Computed values

compound, system, theory, remark, result
"(Zn, W) co-doped layered hexagonal GaN with 12.5% Zn and 4.17% W on the cation sites, layers held flat", "fully relaxed, single Ga40Zn6W2N48 SQS", GGA-PBEsol, not checked against measurements, a-axis lattice constant 3.319 Å; c-axis length 4.750 Å
polar orthorhombic Hf0.5Zr0.5O2 (space group Pca2_1) with 3.12% of the cations replaced by Ba and 3.12% by W, "fully relaxed, single Hf15Zr15BaWO64 SQS", r²SCAN+rVV10, not checked against measurements, a-axis lattice constant 5.275 Å; lattice parameter b 5.066 Å; c-axis length 5.091 Å
"TiO2:La (rutile, 2 La_Ti + 1 V_O in 8 f.u.)", "film orientation: (101), in-plane lattice: clamped to SnO2, space group: P1, configuration: lowest in energy found, axes: ideal rutile cell", DFT-LDA, not checked against measurements; the rutile cell is probably only metastable; the rutile cell is partly reconstructed; for one orientation of the dopants; the film keeps a shear from its dopants' order, a-axis lattice constant 4.978 Å; b 4.737 Å; cell length c 3.146 Å
"AlN, layered hexagonal, buckling suppressed by constraint, Sb dopant on 8.33% of cation sites", "fully relaxed, single Al44Sb4N48 SQS", DFT-LDA, not checked against measurements, a-axis lattice constant 3.344 Å; c-axis length 4.183 Å